| Formula | Space group | Theory | Result |
|---|---|---|---|
| SnHfSiO6 | P2 | PBEsol | density ρ 3.889 g/cm³; mean nearest-neighbour (NN) spacing 1.760 Å; lattice constant a 5.597 Å; lattice constant b 6.310 Å; lattice parameter c 5.710 Å; conventional unit cell angle β 116.9 deg |
| GeOS3Si | P1 | r2SCAN | density ρ 2.750 g/cm³; mean nearest-neighbour (NN) spacing 1.908 Å; lattice constant a 5.293 Å; lattice constant b 5.663 Å; lattice parameter c 5.698 Å; mean separation ⟨d⟩ between oxygen and its 2 closest neighbors 1.713 Å |
| Sr4MgZnB4O12 | C2/m | PBE | density ρ 4.326 g/cm³; mean nearest-neighbour (NN) spacing 1.675 Å; lattice constant a 11.39 Å; lattice constant b 5.179 Å; lattice parameter c 9.185 Å; conventional unit cell angle β 106.9 deg |
| BaCl6Sr2 | P-6 | PBEsol | density ρ 3.780 g/cm³; mean nearest-neighbour (NN) spacing 3.014 Å; lattice constant a 7.782 Å; lattice parameter c 4.400 Å; mean separation ⟨d⟩ between barium and its 9 closest neighbors 3.185 Å; mean separation ⟨d⟩ between strontium and its 9 closest neighbors 3.057 Å |
| AlGaO6Sc2 | Cm | PBE | density ρ 4.143 g/cm³; mean nearest-neighbour (NN) spacing 1.942 Å; lattice constant a 11.96 Å; lattice constant b 3.089 Å; lattice parameter c 6.408 Å; conventional unit cell angle β 106.8 deg |
| Ge3Pb3Se6Sn2Te2 | Cm | rVV10 | density ρ 6.366 g/cm³; mean nearest-neighbour (NN) spacing 2.766 Å; lattice constant a 9.377 Å; lattice constant b 8.491 Å; lattice parameter c 12.70 Å; conventional unit cell angle β 111.2 deg |
| Ir4Ni3PdGe3Si5 | Pm | PBEsol | density ρ 10.52 g/cm³; mean nearest-neighbour (NN) spacing 2.373 Å; lattice constant a 5.985 Å; lattice constant b 3.485 Å; lattice parameter c 10.67 Å; conventional unit cell angle β 90.13 deg |
| Br2CsK2N2O16Rb | C222 | PBE | density ρ 2.840 g/cm³; mean nearest-neighbour (NN) spacing 1.761 Å; lattice constant a 7.780 Å; lattice constant b 14.08 Å; lattice parameter c 7.907 Å; mean separation ⟨d⟩ between cesium and its 12 closest neighbors 3.258 Å |
| Hf4AgZnAlGa5 | P-1 | PBEsol | density ρ 10.48 g/cm³; mean nearest-neighbour (NN) spacing 2.731 Å; lattice constant a 5.172 Å; lattice constant b 5.186 Å; lattice parameter c 9.052 Å; mean separation ⟨d⟩ between aluminum and its 6 closest neighbors 2.603 Å |
| ordered Sc0.5Al0.5N | Cm | PBEsol | density ρ 4.201 g/cm³; mean nearest-neighbour (NN) spacing 2.060 Å; lattice constant a 13.17 Å; lattice constant b 3.044 Å; lattice parameter c 6.078 Å; conventional unit cell angle β 103.3 deg |
| AgFe | P4/mmm | PBEsol | density ρ 9.574 g/cm³; mean nearest-neighbour (NN) spacing 2.667 Å; mean separation ⟨d⟩ between silver and its 12 closest neighbors 2.720 Å; mean separation ⟨d⟩ between iron and its 12 closest neighbors 2.720 Å |
| CdIn2S2Se2 | C2 | r2SCAN | density ρ 4.817 g/cm³; mean nearest-neighbour (NN) spacing 2.528 Å; lattice constant a 8.187 Å; lattice constant b 11.38 Å; lattice parameter c 5.812 Å; conventional unit cell angle β 134.1 deg |
| GaN5Sc3Y | Cm | PBEsol | density ρ 5.194 g/cm³; mean nearest-neighbour (NN) spacing 2.158 Å; mean separation ⟨d⟩ between yttrium and its 6 closest neighbors 2.327 Å; mean separation ⟨d⟩ between gallium and its 6 closest neighbors 2.262 Å |
| AgCl6K2Sb | Fm-3m | PBEsol | density ρ 3.002 g/cm³; mean nearest-neighbour (NN) spacing 2.834 Å; lattice constant a 10.48 Å; mean separation ⟨d⟩ between potassium and its 12 closest neighbors 3.706 Å |
| Al4Ga4InN10Y | Pm | PBEsol | density ρ 6.230 g/cm³; mean nearest-neighbour (NN) spacing 2.091 Å; lattice constant a 5.200 Å; lattice constant b 3.023 Å; lattice parameter c 12.50 Å; conventional unit cell angle β 97.74 deg |
| ScGaO3 | R3c | PBEsol | density ρ 5.088 g/cm³; mean nearest-neighbour (NN) spacing 1.960 Å; lattice constant a 5.172 Å; lattice parameter c 13.75 Å; mean separation ⟨d⟩ between scandium and its 6 closest neighbors 2.114 Å |
| HgMgS2Se2Zn2 | P1 | PBE | density ρ 4.957 g/cm³; mean nearest-neighbour (NN) spacing 2.436 Å; lattice constant a 7.079 Å; lattice constant b 8.183 Å; lattice parameter c 8.185 Å; mean separation ⟨d⟩ between zinc and its 4 closest neighbors 2.439 Å |
| CdMg3S2Se2 | Cmm2 | PBEsol | density ρ 3.412 g/cm³; mean nearest-neighbour (NN) spacing 2.495 Å; lattice constant a 8.244 Å; lattice constant b 8.255 Å; lattice parameter c 5.826 Å; mean separation ⟨d⟩ between magnesium and its 4 closest neighbors 2.508 Å |
| Al4As3Ga2P2Sb | P1 | r2SCAN | density ρ 3.954 g/cm³; mean nearest-neighbour (NN) spacing 2.416 Å; lattice constant a 6.958 Å; lattice constant b 6.959 Å; lattice parameter c 6.962 Å; mean separation ⟨d⟩ between arsenic and its 4 closest neighbors 2.464 Å |
| C3NNb4 | Pm-3m | PBE | density ρ 7.860 g/cm³; mean nearest-neighbour (NN) spacing 2.233 Å; lattice constant a 4.466 Å; mean separation ⟨d⟩ between carbon and its 6 closest neighbors 2.233 Å; mean separation ⟨d⟩ between nitrogen and its 6 closest neighbors 2.233 Å |
| Sn4S5Te3 | R3m | r2SCAN | density ρ 5.050 g/cm³; mean nearest-neighbour (NN) spacing 2.679 Å; lattice constant a 7.744 Å; lattice parameter c 19.34 Å; mean separation ⟨d⟩ between tellurium and its 3 closest neighbors 2.922 Å |
| SnPbSi4C5Ge | Cm | r2SCAN | density ρ 5.708 g/cm³; mean nearest-neighbour (NN) spacing 1.981 Å; lattice constant a 17.42 Å; lattice constant b 3.367 Å; lattice parameter c 6.005 Å; conventional unit cell angle β 109.4 deg |
| CuKNb2O6 | R32 | r2SCAN | density ρ 5.369 g/cm³; mean nearest-neighbour (NN) spacing 2.060 Å; lattice constant a 5.421 Å; lattice parameter c 14.02 Å; mean separation ⟨d⟩ between copper and its 3 closest neighbors 2.134 Å; mean separation ⟨d⟩ between potassium and its 3 closest neighbors 2.542 Å |
| ordered Hf0.5Ti0.5S2 | P21212 | PBE | density ρ 4.705 g/cm³; mean nearest-neighbour (NN) spacing 2.394 Å; lattice constant a 5.630 Å; lattice constant b 6.203 Å; lattice parameter c 7.166 Å; mean separation ⟨d⟩ between hafnium and its 6 closest neighbors 2.538 Å |